According to r2SCAN, Cu_Al at the Σ5 (310)[001] STGB of CsCl-type RhAl (Al substitutional site, 1.9 Å off the boundary plane, 1 solute/0.84 nm²) (remark: not checked against measurements) has an energy change on moving the solute from a substitutional site in bulk RhAl to the segregation site of 0.45 eV. At the r2SCAN level, S substitution for Rh at the coincidence-lattice interface between RhAl(110) and O-terminated α-quartz SiO₂(0001) (1.25 nm² of interface per solute atom, surface cell ratio 10:6, relative rotation 0°, residual SiO₂ strain 0.9% / -1.1%) (remark: not checked against measurements; an idealized interface, with no sites tried inside the SiO2; the partner has distorted) shows a solute segregation energy to the energetically preferred site from a substitutional site in bulk RhAl (negative if bound) of -6.01 eV.